First-principles data

MACE-MPA-0 (machine-learned potential) gives ZnSr₃O (Pm-3m) a Voigt–Reuss–Hill shear modulus of 22.96 GPa, a Young's modulus (Voigt–Reuss–Hill average) of 55.26 GPa, a stiffness matrix element C11 of 53.71 GPa, a stiffness matrix element C12 of 19.68 GPa, a stiffness matrix element C44 of 28.07 GPa and a Hill-averaged Poisson ratio of 0.203. PBEsol gives K₂Cs₂OCl₂ (I4/mmm) a Voigt–Reuss–Hill shear modulus of 6.84 GPa, a Young's modulus (Voigt–Reuss–Hill average) of 17.95 GPa, a stiffness matrix element C11 of 38.58 GPa, a stiffness matrix element C12 of 8.52 GPa and a stiffness matrix element C13 of 6.12 GPa. MACE-MPA-0 (machine-learned potential) gives Al₄InZn₃La₂ (Amm2) a Voigt–Reuss–Hill shear modulus of 43.10 GPa, a Young's modulus (Voigt–Reuss–Hill average) of 107.9 GPa, a Hill-averaged Poisson ratio of 0.252, a vL (polycrystal) of 4.877 km s⁻¹, an isotropic aggregate VS of 2.810 km s⁻¹ and a θD from elastic constants of 335.7 K. PET-OMat-S+D3(BJ) (machine-learned potential) gives HfZrN2O (I4mm) a Voigt–Reuss–Hill shear modulus of 35.16 GPa, a Young's modulus (Voigt–Reuss–Hill average) of 98.19 GPa, a stiffness matrix element C11 of 184.2 GPa, a stiffness matrix element C12 of 139.7 GPa, a stiffness matrix element C13 of 130.8 GPa and a stiffness matrix element C33 of 263.4 GPa.